B2GP-PLYP-D3(BJ)//ωB97X-D3(BJ) gives dissociative electron attachment to gas-phase MnCl(CO) producing MnCl⁻ and CO (remark: not checked against measurements; spin-contaminated) a thermochemical threshold E_th(0 K) of -1.07 eV.
ωB97M-V//ωB97X-D3(BJ) predicts that the MgI⁺ + OH + 2e⁻ channel in electron ionization of gas-phase MgI(OH) (remark: not checked against measurements) has a thermochemical threshold E_th(0 K) of 11.99 eV.
ωB97M-V//ωB97X-D3(BJ) predicts that the gas-phase dissociative ionization e⁻ + BrNO → NO + Br⁺ + 2 e⁻ (remark: not checked against measurements) has a thermochemical threshold E_th(0 K) of 12.69 eV.
ωB97M-V//ωB97X-D3(BJ) gives the gas-phase dissociative ionization e⁻ + Zn(iBu) → Zn⁺ + iBu + 2 e⁻ (remark: not checked against measurements) a thermochemical threshold E_th(0 K) of 9.94 eV.
B2GP-PLYP-D3(BJ)//ωB97X-D3(BJ) gives the gas-phase dissociative ionization e⁻ + CH2SiMe3 → CH3Si(CH2)CH3 + CH3⁺ + 2 e⁻ (parent molecule: trimethylsilylmethyl radical) (remark: not checked against measurements) a thermochemical threshold E_th(0 K) of 12.03 eV.
r²SCAN-D4//ωB97X-D3(BJ) gives the gas-phase dissociative electron attachment e⁻ + IrF3 → IrF2⁻ + F (remark: not checked against measurements) a thermochemical threshold E_th(0 K) of 0.83 eV.
PBE0-D3(BJ)//ωB97X-D3(BJ) gives the LaCl2(NH3) + Cl⁻ channel of DEA to gaseous LaCl3(NH3) (remark: not checked against measurements) a thermochemical threshold E_th(0 K) of 1.96 eV.
CCSD(T)//ωB97X-D3(BJ) gives the gas-phase dissociative ionization e⁻ + SnCl3(NH2) → SnCl2(NH2) + Cl⁺ + 2 e⁻ (remark: not checked against measurements) a thermochemical threshold E_th(0 K) of 16.54 eV.
r²SCAN-D4//ωB97X-D3(BJ) predicts that dissociative electron attachment to gas-phase SiCl3(SH) producing SiCl3⁻ and SH (remark: not checked against measurements) has a thermochemical threshold E_th(0 K) of 0.93 eV.
B2GP-PLYP-D3(BJ)//ωB97X-D3(BJ) gives the gas-phase ion-pair formation e⁻ + RhCp(CO)(CNMe) → Rh(CO)(CNMe)⁺ + Cp⁻ + e⁻ (CNMe: methyl isocyanide) (remark: not checked against measurements; a ground state's spin is unsure) a thermochemical threshold E_th(0 K) of 9.00 eV.
B2GP-PLYP-D3(BJ)//ωB97X-D3(BJ) gives the gas-phase dissociative electron attachment e⁻ + Al(iPr)Cl → Al(iPr) + Cl⁻ (remark: not checked against measurements) a thermochemical threshold E_th(0 K) of 0.18 eV.
B2GP-PLYP-D3(BJ)//ωB97X-D3(BJ) gives the gas-phase dissociative electron attachment e⁻ + AlMe(OSiMe3) → AlMe + OSiMe3⁻ (remark: not checked against measurements) a thermochemical threshold E_th(0 K) of 1.38 eV.